- PtAl2 (space group Fm-3m), N trapped at a vacancy of Pt, Pt vacancy creation plus N insertion beside 4 Al, chemical potentials set by N2 gas and pure platinum: RPBE on rescaled r2SCAN geometries (remark: not checked against measurements) solution energy (without zero-point energy) 2.68 eV, solution energy (with zero-point energy from r2SCAN) 2.69 eV
- MoP (space group P-6m2), H trapped at a vacancy of P, H coordinated by 3 Mo and 1 P, vacancy formation energy included, H referenced to H2 gas and removed P to elemental P: r2SCAN+rVV10 on rescaled r2SCAN geometries (remark: not checked against measurements) solution energy (without zero-point energy) 2.96 eV, solution energy (with zero-point energy from r2SCAN) 2.95 eV
- NiSi (space group Pnma), Cu-for-Ni substitution (CuNi), rich limits from the elemental reference phases or the onset of spontaneous vacancy formation, neglecting secondary compound phases: PBEsol on r2SCAN geometries (remark: not checked against measurements) solution energy (Ni-rich, Cu from bulk Cu) 1.35 eV, solution energy (Si-rich, Cu from bulk Cu) 0.17 eV
- RuAl (space group Pm-3m), N trapped at a vacancy of Ru, N coordinated by 2 Al and 3 Ru, vacancy formation energy included, N from NH3 releasing H2, removed Ru referenced to elemental Ru: RPBE on rescaled r2SCAN geometries (remark: not checked against measurements) solution energy (without zero-point energy) 3.09 eV, solution energy (with zero-point energy from r2SCAN) 2.69 eV